Computed values

When the wet-etch step in which liquid water breaks the Si-C bond of Si(OH)₃-CH₂SiH₃ (cluster model for SiC or SiCO) (no further explicit waters, etchant at 1 mol/L, direct path with no adduct) is calculated with ωB97M-V/SMD//B3LYP-D4 (remark: this method missed its lab check), the free energy of activation ΔG_act (25 °C, max. rise from reactants or any prior minimum) is 205.9 kJ/mol and the log₁₀(k_TST/s⁻¹) per bond (pure H₂O, 25 °C) is -23.3.

When Si–N bond scission by aqueous HF/H₃PO₄ in the SiN_x model cluster Si(NHSiH₃)₂F-NHSiH₃ (associative route in 1 M pre-associated etchant with 3 extra explicit solvent waters) is calculated with ωB97M-V/SMD//B3LYP-D4 (remark: this method missed its lab check), the electronic energy of the entrance-channel complex relative to the separated-reactant asymptote is -33.5 kJ/mol, the electronic energy of the first transition state (Si–F bond formation with hydrogen transfer) with respect to the isolated reactants is -18.3 kJ/mol, the electronic energy of the first intermediate (adduct) relative to the separated reactants is -94.8 kJ/mol, the electronic energy of the transition state involving 2 hydrogen transfers (TS2) referenced to the infinitely separated reactants is -65.7 kJ/mol, the electronic energy of the second reaction intermediate (adduct) measured from the reactants at infinite separation is -87.7 kJ/mol and the E_elec of the Si–O bond-forming transition state TS3 relative to the sum of the isolated reactant energies is -74.9 kJ/mol.

When Zn diffusing interstitially in cubic HfN (hafnium nitride) [Fm3̄m] is calculated with DFT (r2SCAN), the net Bader charge of the Zn atom in the transition state is 0.44 e, the Zn magnetic moment at the saddle point is 0.0 μ_B, the transition-state relaxation volume is 20.9 Å^3, the minimum Zn-N distance at the transition state is 1.84 Å and the minimum Zn-Hf distance at the transition state is 2.23 Å.

When O_i point defect near the interface of a-Al₂O₃ on a-InGa₃Zn₂O₈ (6.4 Å into the amorphous InGa3Zn2O8 from interface 2, bonded to 1 O at charge +2, bonded to 1 Ga + 2 In + 1 Zn at charge -2) is calculated with hybrid DFT (HSE06) (remark: one site in one model; this method missed its lab check), the isotropic HFCC (17O) of the atom with the largest spin population, charge state +2 is -44.0 MHz.

We ran r2SCAN-D4//PBE0-D3(BJ) on gaseous CoCl2(SMe2) and found that its relative energy of the broken-symmetry doublet (quartet = 0) is 42.8 kJ/mol.

We ran PBEsol ΔSCF on r2SCAN+rVV10 geometries on an O atom (in C7H12HfNO2; bonded to O and Hf) of the adsorbed product of the step O-Hf(C5H5)(NMe2)2* + H2O2 → O-Hf(C5H5)(NMe2)(OOH)* + HNMe2 (earlier: HfCp(NMe2)3 binds at O-H and loses NMe2 as HNMe2) on α-cristobalite SiO₂(101) with 4.9 Q³ silanols/nm² (adsorbed at an areal density of 0.61/nm²) (remark: its lab check passed, but had no case like this; the product may have lower forms; less sure, as electrons probably drifted into a level that the hole pulls down) and found that its O 1s XPS peak position on a binding-energy scale zeroed at the adsorbate-free surface's vacuum level and calibrated with one measured line is 537.86 eV and its binding energy offset of the oxygen 1s photoemission peak from the substrate's own peak is -0.09 eV.

When Mg substituting for Ga together with added H near the amorphous SiO₂/amorphous InGaZnO₄ interface (structural model 2) (3.9 angstroms inside the InGaZnO₄ (amorphous) from interface 1) is calculated with DFT (r2SCAN) (remark: one site in one model; not checked against measurements), the defect passivation energy, H₂ molecule reference, mid-gap Fermi level of amorphous InGaZnO₄ (negative = energy released) is -1.95 eV.

When the reaction GeCl₂(NH₂)(g) + e⁻ → GeCl(NH₂)⁺(g) + Cl⁻(g) + e⁻ is calculated with CCSD(T)//ωB97X-D3(BJ) (remark: not checked against measurements), the thermodynamic threshold (T = 0 K) is 7.89 eV.

We ran r2SCAN+rVV10 on the reaction Si-O + H2O → Si-OH + H-O of one molecule with one Si-O bond in amorphous-phase Na₂Si₂O₅ (average of 3 typical bonds) (remark: this method missed its lab check on reaction energies; a learned potential made the glass; the search is unsure in glasses with a metal; at some sites the attacked bond doesn't fully break; at some sites it includes a lasting rearrangement of the glass) and found that its energy change on reaction, starting from the free gas and the gas-free glass (negative when favoured) is -0.02 eV.

We ran scalar-relativistic r2SCAN on a free pair of neutral copper and yttrium atoms (lowest state found, E(AB) − E(A) − E(B)) (remark: not checked against measurements) and found that its interatomic potential at 0.25 Å is 11437.7 eV, its interatomic potential at 0.3 Å is 7390.1 eV, its interatomic potential at 0.35 Å is 4932.5 eV, its interatomic potential at 0.4 Å is 3442.3 eV, its interatomic potential at 0.45 Å is 2456.3 eV and its interatomic potential at 0.5 Å is 1791.6 eV.

We ran r2SCAN+rVV10 on the etch step Cl2(g) → Cl (on 1 W) + Cl (on 2 W) (Cl2 breaking its Cl-Cl bond) on bare tetragonal W2N(001), of the β-Mo2N type (1.46 nm² slab cell) (remark: not checked against measurements; no saddle was found; the surface is metastable, as it has a lower form) and found that its activation energy from the initial state is 0.00 eV.

We ran r2SCAN ΔSCF on HSE06 geometries on a Si atom (bonded to 1 O at 1.61 Å, 2 N at 1.67 to 1.80 Å and 1 Cl at 2.02 Å; bonded to the added Cl; 0.8 Å into the amorphous Si3N4 from the interface) at a Si dangling bond (backed by two N and one O) with added Cl (charge 0; 0.1 Å into the amorphous SiO2 from the interface) in a stack of SiO₂-on-Si₃N₄ structure (remark: atoms' shifts narrowly missed their lab check; one small model of the interface; the frozen core made Si's shifts 12% too large in test molecules) and found that its ΔBE(Si 2p) vs. the interior mean of defect-free amorphous Si₃N₄ is 0.71 eV.

When the reaction 1/2 H2(g) → H(surface) on Ir(111) surface carrying 23.6 adsorbed hydrogen atoms per nm², with no termination before adsorption (0.76 nm² slab cell) is calculated with RPBE//r2SCAN+rVV10 (remark: r2SCAN+rVV10 missed its lab check), the mean reaction energy between zero coverage and this coverage is -0.15 eV and the mean reaction energy between 15.7 nm⁻² and this coverage is -0.05 eV.

We ran HSE06 on r2SCAN geometries on the (0001) extrinsic stacking fault in hexagonal ZnO (zinc oxide) [P6₃mc] and found that its electron potential energy discontinuity at the fault, positive if higher on the cation-face side is -0.284 eV.

When Cl substituting for W at the (103)[010] symmetric tilt grain boundary in C11b WSi2 (one solute atom per 1.00 nm²) is calculated with DFT (r2SCAN) (remark: not checked against measurements), the energy change on moving the solute from a substitutional site in bulk WSi₂ to the most stable segregation site is -1.32 eV.

We ran r2SCAN + spin-orbit coupling on Hf2SnC MAX phase [P63/mmc] (r2SCAN structure) and found that its areal ballistic conductance for transport normal to the (0001) plane is 0.344 ×10¹⁵ S/m², its areal ballistic conductance for transport normal to the (101̄0) plane is 0.574 ×10¹⁵ S/m², its areal ballistic conductance for transport normal to the (112̄0) plane is 0.579 ×10¹⁵ S/m² and its areal ballistic conductance for transport normal to the (101̄1) plane is 0.573 ×10¹⁵ S/m².

We ran harmonic transition-state theory on rev-vdW-DF2 on Ta(NH₂)Br₂* → Ta(HBr)(NH)Br* on the N-terminated ε-TaN(101̄1) surface (remark: this method missed its lab check on barriers; only an estimate, as no saddle converged) and found that its lg(k_fwd/s⁻¹) at 200 °C is -1.3, its lg(k_fwd/s⁻¹) at 300 °C is 1.4, its lg(k_fwd/s⁻¹) at 400 °C is 3.2 and its log10 of the reverse rate constant in s⁻¹ at 300 °C is 13.1.

When antipolar orthorhombic (Pbca) HfO2 with In on 6.25% of the cation sites and Ta on 6.25% of the cation sites (stress-free, one quasi-random Hf28In2Ta2O64 cell) is calculated with HSE06 on r2SCAN+rVV10 geometries (remark: not checked against measurements), the ΔE relative to the polar Pca2_1 phase is -10.6 meV per formula unit.

When an O atom (neighbours Ga at 1.87 Å (which has 4 O), Zn at 2.13 Å (4 O), In at 2.20 Å (5 O), In at 2.26 Å (4 O); 2.77 Å from the defect) at an O vacancy (charge +1; the missing O was bonded to 2 In and 1 Zn; nearest metals In at 2.1 Å, In at 2.3 Å, Zn at 2.3 Å, In at 3.0 Å and In at 3.2 Å) in amorphous InGaZnO_x (In/Ga/Zn molar ratio 2/1/3) is calculated with HSE06 on r2SCAN geometries (remark: not checked against measurements; a learned potential made the glass; this form is never the stable one in HSE06), the ¹⁷O isotropic hyperfine coupling constant is -63.5 MHz, the ¹⁷O hyperfine principal value (smallest in magnitude) is -53.0 MHz, the intermediate-magnitude principal value of the ¹⁷O hyperfine tensor is -53.3 MHz and the principal ¹⁷O HFCC (largest in magnitude) is -84.1 MHz.

We ran r2SCAN + Landauer transport on the Al(111) (A1)/RhAl(110) (CsCl prototype) heterojunction (bottom-to-top order, commensurate at 13:7 surface unit cells, ≤1.3% strain, close-packed directions aligned) (remark: this method missed its lab check on sharp joins of pure metals; an idealized interface) and found that its resistance–area product (RA) is 1.97 fΩ m², its average electron reflection coefficient, incident from the bottom Al is 80.0 %, its mean R for electrons entering the interface from the upper RhAl is 30.5 % and its area-normalised Landauer conductance, G/A is 0.2805 ×10¹⁵ S/m².

When coherently strained Ag on Hf(0001) (3 ML film) is calculated with r2SCAN+rVV10 (remark: the slab's magnetism may be an artefact), the work function (WF) is 4.35 eV, the minimum interatomic distance between the first monolayer and substrate Hf is 2.96 Å, the magnitude of the topmost atomic layer's Hirshfeld magnetic moment per atom (spin only) is 0.00 μ_B and the top-layer d-band center, ε_d − E_F is -4.15 eV.

We ran r2SCAN+rVV10 on an orthorhombic (Pca2_1) Hf₀.₅Zr₀.₅O₂(111) ferroelectric capacitor with Ru(0001) electrodes at zero bias (6 cation planes thick, ordered alloy, hcp Ru strained to fit the film, abrupt single-domain model, polarization counted from cubic fluorite, with 1 O removed for each outermost cation at its top interface, polarized away from the top interface) (remark: the same calculation in HSE06 missed its lab check) and found that its electron barrier height for polarization directed away from the interface is 1.56 eV, its electron barrier height for polarization directed toward the interface is 1.98 eV, its depth of the valence-band maximum below the electrode Fermi level (P away from the interface) is 3.03 eV and its p-type Schottky barrier with polarisation pointing towards the interface is 2.61 eV.

We ran scalar-relativistic ωB97M-V on a free pair of neutral yttrium and lead atoms (lowest state found, E(AB) − E(A) − E(B)) (remark: not checked against measurements; lacks spin-orbit coupling, which matters here) and found that its interatomic potential at 1.1 Å is 189.0 eV, its interatomic potential at 1.2 Å is 126.9 eV, its interatomic potential at 1.3 Å is 86.55 eV, its interatomic potential at 1.4 Å is 59.52 eV, its interatomic potential at 1.5 Å is 40.91 eV and its interatomic potential at 1.6 Å is 27.89 eV.

When the reaction OH* + Hacac → acac* + H2O (Hacac = acetylacetone (enol)) on a-MoO₃ with 4.1 OH/nm² (Mo native oxide model) (10 Pa gas pressure, 1.46 nm² cell) is calculated with transition-state theory on rev-vdW-DF2//r2SCAN+rVV10 (remark: this method missed its lab check on sticking probabilities; a structure isn't fully relaxed; one patch of a glass that a learned potential made), the Arrhenius activation energy for reaction from the adsorbed state (250 °C) is 0.34 eV and the log10 of the forward rate constant from the adsorbed state (s⁻¹) at 250 °C is 9.6.

When H₂O on a clean germanium (100) surface, p(2×2) reconstruction with asymmetric (buckled) dimers (molecular adsorption, coverage 0.78 nm⁻²) is calculated with HSE06-D3//r2SCAN+rVV10 (remark: the same calculation in r2SCAN+rVV10 missed its lab check), the binding energy to the surface (negative if bound) is -0.57 eV.

When the Os vacancy on Si-terminated CsCl-type OsSi(111) (ideal cut, lowest-energy termination) is calculated with DFT (r2SCAN) (remark: this method missed its lab check on pure metals' adatoms; a lower path may exist; uses lower magnetic states in which it wasn't relaxed; this ideal face wouldn't be stable in equilibrium), the activation energy for migration is 3.12 eV and the Arrhenius activation energy for diffusion (formation + migration), stoichiometric material at 300 °C is 3.53 eV.

When the gas-phase reaction BiH2(vinyl) → BiH2 + vinyl is calculated with a collision-limit estimate on PBE0-D3(BJ) (remark: not checked against measurements), the upper-limit estimate of log10(k_∞ / s⁻¹) at T = 200 °C is -7.0, the upper-limit estimate of log10(k_∞ / s⁻¹) at T = 300 °C is -2.6 and the upper-limit estimate of log10(k_∞ / s⁻¹) at T = 400 °C is 0.5.

When MoCl5 adsorbed on a full inhibitor layer of acetylacetone (enol) (bound by Hacac + NH2* → C5H7O2* + NH3; 3.4 per nm²) on amorphous Si₃N₄ with surface densities of 4.3 NH₂ and 4.3 NH per nm² (in-plane cell area 1.16 nm²) is calculated with transition-state theory on r2SCAN+rVV10 (remark: not checked against measurements; one patch of a glass that a learned potential made; the slab has a lower form; with estimated vibrations), the activation energy for molecular desorption from the Arrhenius equation at 400 °C is 1.45 eV, the lg(A/s⁻¹) for desorption of the undissociated molecule, T = 400 °C is 19.1, the log10 of the rate constant for non-dissociative desorption in s⁻¹ at 250 °C is 5.1, the log10 of the rate constant for non-dissociative desorption in s⁻¹ at 400 °C is 8.2 and the log10 of the rate constant for non-dissociative desorption in s⁻¹ at 550 °C is 10.2.

When B-substituted ZnO (P63mc, Zn-site dopant fraction 6.25%, dopant concentration 2.6×10²¹ cm⁻³) (regularly spaced neutral dopants, constrained to the pristine r2SCAN cell, no SO coupling) is calculated with TASK on r2SCAN geometries (remark: the same calculation in HSE06 missed its lab check), the calculated Δ(E_C − E_V) of the pristine host with the same density n of jellium-compensated electrons is -0.145 eV, the shift of the absorption edge to higher energy in the dopant-free host with the same number of extra electrons in jellium is 1.833 eV, the optical effective mass for the same electron doping modelled by a uniform neutralising background instead of dopants is 0.556 m0 and the intraband plasma frequency of the pure host at equal electron doping with a homogeneous neutralizing background is 2.56 eV.

When an adlayer of atomic Cu on Cu(111) (0.9 nm² cell) is calculated with optB88-vdW//rev-vdW-DF2 (remark: not checked against measurements; lies above a mixture of thinner and denser layers in rev-vdW-DF2), the average formation energy per adsorbed species at 4.4 per square nanometre, referred to solid copper is 0.49 eV, the average formation energy per adsorbed species at 6.7 per square nanometre, referred to solid copper is 0.40 eV, the average formation energy per adsorbed species at 8.9 per square nanometre, referred to solid copper is 0.29 eV, the average formation energy per adsorbed species at 11.1 per square nanometre, referred to solid copper is 0.23 eV, the average formation energy per adsorbed species at 13.3 per square nanometre, referred to solid copper is 0.15 eV and the average formation energy per adsorbed species at 15.5 per square nanometre, referred to solid copper is 0.08 eV.

We ran DFT (r2SCAN) on an Al interstitial in cubic Mo-Al compound Mo₃Al [Pm3̄n] (non-split, open-site interstitial, lowest E_f of those found) and found that its relaxation volume in a 128-site supercell is 22.1 Å^3.

We ran dielectric-dependent r2SCAN hybrid on r2SCAN geometries on Ta interstitial at the 90° Shockley partial dislocation in cubic Si [Fd3̄m] (Burgers vector 1/6⟨112⟩, line along ⟨110⟩, glide plane (111), core structure: glide set, with the double-period reconstruction, one defect per 15.4 Å of line) (remark: the same calculation in r2SCAN missed its lab check) and found that its defect–dislocation binding energy for q = 0, positive for attraction is 0.80 eV.